Calculated properties

When a C atom (bonded to 2 H, N and C; one of 4 alike) of intact adsorbed Hf(NEtMe)4 on dehydrated a-SiO2 (strained, exposed Si sites, 1.4 free OH nm⁻²) (at a coverage of 0.69/nm²) is calculated with r2SCAN on r2SCAN+rVV10 geometries (remark: one small patch, and a learned potential made the glass; the surface is metastable, as it has a lower form; at best metastable, as a reacted form is lower), the net Bader charge of the carbon atom in the ground state is 0.37 e, the Bader charge of C with the core hole (hole charge included) is -0.74 e, the Bader electron gain ΔN of the adsorbate in response to core ionization (overestimates the transferred charge) is 0.08 and the max–min spread in initial-state C 1s chemical shifts among like atoms is 0.36 eV.